compound & symmetry & system & functional & remark & result \\
\hline
Hg2SSe & P3m1 & - & Stillinger-Weber (force field) & - & minimum optical phonon frequency ω_min at the Γ point (imaginary modes negative) 49.95 cm-1 \\
Al₂NiRh & P4/mmm & pressurized to 1.5 GPa & DFT (PBE) & - & minimum optical phonon frequency ω_min at the Γ point (imaginary modes negative) 148.3 cm-1 \\
marcasite-type RuAs2 & Pnnm & +3% biaxial strain in the (001) plane & DFT (PBE) & - & minimum optical phonon frequency ω_min at the Γ point (imaginary modes negative) 118.2 cm-1 \\
AlBNSb & Pmm2 & - & PET-OMat-S (machine-learned potential) & - & minimum optical phonon frequency ω_min at the Γ point (imaginary modes negative) 51.13 cm-1 \\
Hf₅InN₆ & C2/m & - & MACE-MPA-0 (machine-learned potential) & - & minimum optical phonon frequency ω_min at the Γ point (imaginary modes negative) 55.30 cm-1 \\
CoAgAl2 & P4/mmm & -2% biaxial strain in the (001) plane & DFT (PBEsol) & - & minimum optical phonon frequency ω_min at the Γ point (imaginary modes negative) 85.55 cm-1 \\
PtS₄Sn & P3m1 & - & PET-OMat-S+D3(BJ) (machine-learned potential) & - & minimum optical phonon frequency ω_min at the Γ point (imaginary modes negative) 32.59 cm-1 \\
Mg₂O₆SnZr & I4/m & - & rigid-ion Morse (force field) & - & minimum optical phonon frequency ω_min at the Γ point (imaginary modes negative) -250.9 cm-1 \\
LaF3 & Pnma & +1% uniaxial strain along [100], other dimensions held & PET-OMat-S (machine-learned potential) & - & minimum optical phonon frequency ω_min at the Γ point (imaginary modes negative) 73.98 cm-1 \\
2H-WSe2 & P63/mmc & at 6 GPa & PBE+D3(BJ) & - & minimum optical phonon frequency ω_min at the Γ point (imaginary modes negative) 39.96 cm-1; direction-averaged optical dielectric constant 14.51 \\
Bi2Te3 & - & sheet, -1% biaxial strain in its plane & DFT (PBEsol) & - & minimum optical phonon frequency ω_min at the Γ point (imaginary modes negative) 38.01 cm-1 \\
hexagonal tungsten monocarbide & - & - & CHGNet 0.3.0 (machine-learned potential) & - & minimum optical phonon frequency ω_min at the Γ point (imaginary modes negative) 373.3 cm-1 \\
ordered AgI₀.₅Br₀.₅ & P4/nmm & - & DFT (PBE) & - & minimum optical phonon frequency ω_min at the Γ point (imaginary modes negative) 18.61 cm-1 \\
nickel disilicide & Fm-3m & uniaxial strain ∥ [001]: +1.5% & DFT (PBEsol) & - & minimum optical phonon frequency ω_min at the Γ point (imaginary modes negative) 307.8 cm-1 \\
CaP₂Pd₂ & I4/mmm & biaxially strained by +3% in the (001) plane & PET-OMat-S (machine-learned potential) & - & minimum optical phonon frequency ω_min at the Γ point (imaginary modes negative) 62.24 cm-1 \\
perovskite potassium trifluoronickelate & - & - & DFT (r2SCAN) & not the ground state & minimum optical phonon frequency ω_min at the Γ point (imaginary modes negative) 139.6 cm-1 \\